Calculated properties

r2SCAN predicts that K$_{2}$OsF$_{6}$ (#164) (remark: the magnetic order is undecided) has a net magnetic moment μ of 0.00 μB per atom.

r2SCAN+rVV10 gives SrIr2As2 (I4/mmm) a net magnetic moment μ of 0.00 μB per atom.

r2SCAN gives Sr$_{3}$Sc$_{2}$N$_{4}$ (#52) a net magnetic moment μ of 0.00 μB per atom.

r2SCAN gives Sc$_{8}$ThN$_{9}$ (#162) a net magnetic moment μ of 0.00 μB per atom.

HSE06 predicts that Cs$_{2}$K$_{4}$SeS$_{2}$ (#164) has a net magnetic moment μ of 0.00 μB per atom.

r2SCAN predicts that YCo$_{3}$Ni$_{2}$ (#191) has a net magnetic moment μ of 0.96 μB per atom.

r2SCAN gives orthorhombic germanium monosulfide (#62) a net magnetic moment μ of 0.00 μB per atom.

r2SCAN predicts that LaRuGe$_{3}$ (#223) has a net magnetic moment μ of 0.00 μB per atom.

r2SCAN gives MgPtSi (#189) a net magnetic moment μ of 0.00 μB per atom.

r2SCAN gives Ti3Ru6AlGe2 (Immm) a net magnetic moment μ of 0.00 μB per atom.

r2SCAN predicts that W$_{7}$Re$_{2}$B$_{4}$C$_{7}$ (#187) has a net magnetic moment μ of 0.00 μB per atom.

r2SCAN+rVV10 gives K$_{3}$LuF$_{6}$ (#206) a net magnetic moment μ of 0.00 μB per atom.

r2SCAN gives osmium monosilicide (#221) a net magnetic moment μ of 0.00 μB per atom.

r2SCAN+rVV10 gives PdCO$_{3}$ (#164) a net magnetic moment μ of 0.00 μB per atom.

r2SCAN predicts that GaGeVO$_{5}$ (#62) has a net magnetic moment μ of 0.00 μB per atom.

r2SCAN gives Bi2O3 (P-1) a net magnetic moment μ of 0.00 μB per atom.